Computed values

When the etch reaction 1/2 Ga2O3(s) + 3 HCl(g) + 2 CH3CN(g) → GaCl3(CH3CN)2(g) + 1.5 H2O(g) of Ga₂O₃ (bulk) [C2/m] is calculated with RPBE//r2SCAN+rVV10 (remark: only r2SCAN+rVV10 has a lab check's verdict), the overall energy of reaction per atom etched is -1.55 eV. We ran RPBE//r2SCAN+rVV10 on the reaction Sr* + 2 F* + HBr(g) → Sr vacancy + SrFBr(g) + HF(g) at a top Sr atom (originally bonded to 7 F) on SrF2(111) (1.29 nm² cell) (remark: r2SCAN+rVV10 missed its lab check on which materials etch) and found that its overall energy of reaction per atom etched is 4.68 eV. When the reaction Sn* + 4 F* + 2 SiBr4(g) → Sn vacancy + SnF2Br2(g) + 2 SiFBr3(g) at a top Sn atom (originally bonded to 6 F) on (001) facet of SnF₄ (lateral cell area of 1.65 nm²) is calculated with ωB97M-V//r2SCAN+rVV10 (remark: r2SCAN+rVV10 missed its lab check on which materials etch), the overall energy of reaction per atom etched is 2.02 eV. When the reaction In* + 3 F* + 3 CF3COOH(g) → In vacancy + In(CF3COO)3(g) + 3 HF(g) at a top In atom (originally bonded to 6 F) on (011̄2) facet of InF₃ (lateral cell area of 1.17 nm²) is calculated with HSE06-D3(BJ)//r2SCAN+rVV10 (remark: r2SCAN+rVV10 missed its lab check on which materials etch), the overall energy of reaction per atom etched is 3.60 eV. When the reaction La* + 3 F* + 2 PEt3(g) → La vacancy + LaF3(PEt3)2(g) at a top La atom (originally bonded to 9 F) on (0001) facet of LaF₃ (lateral cell area of 1.33 nm²) is calculated with rev-vdW-DF2//r2SCAN+rVV10 (remark: not checked against measurements), the overall energy of reaction per atom etched is 3.73 eV. We ran rev-vdW-DF2//r2SCAN+rVV10 on the etch reaction MgF2(s) + 2 Hdmae(g) → Mg(dmae)2(g) + 2 HF(g) (dmae = 2-dimethylaminoethoxide) of MgF₂ (bulk) [P42/mnm] (remark: only r2SCAN+rVV10 has a lab check's verdict) and found that its overall energy of reaction per atom etched is 3.80 eV. We ran RPBE//r2SCAN+rVV10 on the reaction Hf* + 4 F* + HNMe2(g) → HfF3(NMe2)(g) + HF(g) at the added Hf atom (originally bonded to 6 F) on HfF₄(100) plus one HfF₄ unit (lateral cell area of 1.52 nm²) (remark: r2SCAN+rVV10 missed its lab check on which materials etch) and found that its overall energy of reaction per atom etched is 1.05 eV. When the reaction Al* + 3 F* + 3 CH3COOH(g) → Al vacancy + Al(CH3COO)3(g) + 3 HF(g) at a top Al atom (originally bonded to 5 F) on α-AlF₃(011̄2) (CN = 5 site) (lateral cell area of 1.92 nm²) is calculated with ωB97M-V//r2SCAN+rVV10 (remark: r2SCAN+rVV10 missed its lab check on which materials etch), the overall energy of reaction per atom etched is 5.04 eV.